Calculated properties

compound	system	theory	remark	result
hydroxylated α-Al2O3(0001), with 15.3 bridging OH per nm²	reaction O-H* + (O)2GaMe* → (O)3Ga* + CH4 (later ligand exchange; following O-H* + GaMe3 → O-GaMe2* + CH4 and then O-H* + O-GaMe2* → (O)2GaMe* + CH4; the grafted Ga is bonded to two O and one OH of the surface), 1.37 nm² cell	r2SCAN+rVV10	-	TS bond length of the new H-C bond 1.40 angstrom; TS bond length of the scissile O-H bond 1.28 angstrom; TS bond length of the scissile Ga-C bond 2.20 angstrom; lower bound on the imaginary frequency of the transition state 1381 1/cm
α-cristobalite SiO2(101) at a hydroxyl coverage of 4.9 nm⁻² (one OH per silanol Si)	reaction Ga-O-H* + LaCp3 → Ga-O-La(C5H5)2* + CpH (next cycle's ligand exchange; following O-H* + GaMe3 → O-GaMe2* + CH4 and then O-GaMe2* + H2O → O-GaMe(OH)* + CH4 and then O-GaMe(OH)* + H2O → O-Ga(OH)2* + CH4; the grafted Ga is bonded to one O and one OH of the surface), 1.63 nm² cell	r2SCAN+rVV10	the reference surface relaxed to a lower form; the starting fragment isn't quite the equation's	TS bond length of the new H-C bond 1.38 angstrom; TS bond length of the new La-O bond 2.54 angstrom; TS bond length of the scissile O-H bond 1.27 angstrom; La-C distance at the transition state (a bond that the reaction breaks, shortest of 5) 2.94 Å; La-C distance at the transition state (a bond that the reaction breaks, longest of 5) 3.18 Å; lower bound on the imaginary frequency of the transition state 1038 1/cm
hydroxylated β-Ga2O3(010) with 5.8 terminal and 5.8 bridging OH/nm²	reaction O-ZnMe* + H2O → O-Zn(OH)* + CH4 (co-reactant's ligand exchange; following O-H* + ZnMe2 → O-ZnMe* + CH4; the grafted Zn is bonded to one O and two OH of the surface), 1.37 nm² cell	r2SCAN+rVV10	-	transition-state interatomic distance of the H–C bond made in the reaction 1.32 angstrom; transition-state interatomic distance of the Zn–O bond made in the reaction 2.79 angstrom; TS bond length of the O–H bond that is cleaved 1.37 angstrom; TS bond length of the Zn–C bond that is cleaved 2.12 angstrom; lower bound on the imaginary frequency of the transition state 950 1/cm
β-Si3N4(0001) with NH2 at 6.0 × 10¹⁴ cm⁻² and NH at 6.0 × 10¹⁴ cm⁻²	reaction N-H* + Y(MeCp)3 → N-Y(MeCp)2* + MeCpH (first ligand exchange), 1.50 nm² cell	r2SCAN+rVV10	-	TS bond length of the new H-C bond 1.27 angstrom; TS bond length of the new Y-N bond 2.45 angstrom; TS bond length of the scissile N-H bond 1.64 angstrom; Y-C distance at the transition state (a bond that the reaction breaks, shortest of 5) 2.75 Å; Y-C distance at the transition state (a bond that the reaction breaks, longest of 5) 3.09 Å; lower bound on the imaginary frequency of the transition state 597 1/cm